Computed values

Compound  Symmetry  Case  Theory  Remark  Calculated band gap [eV]  experiment
Cs3BrI2  P4/mmm  -  GW (G0W0@PBE)  -  5.97  -
monoclinic Li6SiMoO8  Pm  -  PBE0@PBE  -  5.39  -
rhombohedral In3ScO6  R3  +3% shear strain between [1-100] and [11-20]  HSE03  -  3.23  -
ScInAlN3  C2/m  -  DFT (LDA)  -  2.10  -
monoclinic Ge4SSe2Te  Pm  -  hybrid DFT (HSE06)  -  1.14  -
LuScTi2O7  C2/m  -  SCAN  -  4.16  -
cubic antimony  Pm-3m  at 2 GPa  DFT (r2SCAN)  -  0.00  Sb (amorphous) at ambient pressure: band gap 0.1 eV
K2TaVO6  P4/mmm  at 4 GPa  DFT (PBEsol)  doubtful: the gap is so narrow that the bands may be crossed or inverted  0.08  -
Ta2SSe3  R3m  -1.5% biaxial strain in the (0001) plane  DFT (LDA)  -  0.00  -
GaAlN2  Pm  -2.4% biaxial strain in the (010) plane  HSE06@PBE  -  4.47  -
monoclinic Y2ScIn3N6  C2  +2.4% uniaxial strain along [001]  DFT (r2SCAN)  -  1.67  -
triclinic YSc2InN4  P1  -  DFT (PBE)  -  0.79  -
tetragonal ScZnAlC2  P-4m2  -  DFT (PBE)  -  0.62  -
B1 magnesium oxide  -  +1.5% biaxial strain in the (111) plane  GW (G0W0@PBE)  -  6.81  unstrained MgO (rocksalt, Fm-3m): band gap 7.5 eV (approximate value)
monoclinic ordered Hf0.25Ti0.75O2  P2  -  DFT (LDA)  -  2.67  -
KBiZr2O6  Pmm2  at 7.5 GPa  HSE06@PBE  -  5.12  -